Calculated properties

1. WOsIr₂ in #10: PBEsol magnetization M 0.00 Bohr magnetons per atom
2. Ba₄V₂O₈Te in #12, element: O: r2SCAN mean O 1s core-level shift due to screening 1.29 eV
3. Ba₂PdPt in #11, (001) surface plane: r2SCAN vacuum work function 2.04 eV
4. Hf2TiN in Immm: r2SCAN compression modulus 166 GPa
5. BaSb₂Te₄ in #62, (102) surface plane: r2SCAN+rVV10 (remark: perhaps lowered by a distortion) surface energy per unit area 0.41 J/m²
6. Ti₃AlGeSi₄ in #141: r2SCAN cell volume per atom 14.7 Å3/atom
7. SnIr2Te2S in Pm: r2SCAN+rVV10 magnetization M 0.00 Bohr magnetons per atom
8. V₂Mo₃O₁₂ in #14: HSE06 computed VBM–CBM gap 2.45 eV
9. holmium tritelluride in #164, (0001) surface plane: r2SCAN+D4 (remark: 4f levels left out) IP 6.08 eV
10. VO(AsO4) in P21/c: r2SCAN+rVV10 computed smallest direct band-gap energy Eg,dir 2.48 eV
11. Al₂Si₂O₇ in #14, compare: mixture: LDA V0 (LDA) 9.18 Å3/atom, formation energy in the local density approximation -3.228 eV per atom; vs lab value: Al2Si2O7 (metakaolinite): formation enthalpy -3341 kJ/mol, or -3.1481 eV/atom (298 K)
12. Ti₅Ge₄ in #62, (010) surface plane: the study of adsorption in HSE06+D4 (starting from r2SCAN's structures) ΔE_Cl* (HSE06+D4) -2.41 eV
13. BaB2O4 in R-3: r2SCAN+rVV10 magnetization M 0.00 Bohr magnetons per atom
14. CsHg in #2, (100) surface plane: r2SCAN (remark: on (100), O next to Cs, H to Cs and Hg) energy barrier for H₂O dissociation from the molecularly adsorbed state (r²SCAN) 0.87 eV, r2SCAN activation energy for H₂O dissociation from the gas phase 0.30 eV, DFT-r2SCAN energy of side-by-side H₂O dissociation products -0.56 eV, ETS for H₂O dissociation in r2SCAN 0.3 eV
15. LiSrAlN2 in P21/c: r2SCAN mass per unit volume 3.89 g/cm^3, energy relative to competing phases 40 meV per atom, E_coh 4.39 eV per atom
16. ZnV₇O₁₇ in #2: r2SCAN mass per unit volume 3.25 g/cm^3, energy relative to competing phases 22 meV per atom, E_coh 5.77 eV per atom